triclinic C18H26Mo4N6O14 (P-1, No. 2) / r2SCAN+rVV10 / conduction-band mass along the layers 2.3 m₀ / electron density-of-states effective mass 7.6 m₀ / 300 K effective density of conduction-band states NC 5.3e+20 per cm³ / energy separation to the next conduction band 0.11 eV / mh 27 m₀ / in-plane hole effective mass m*h,∥ 43 m₀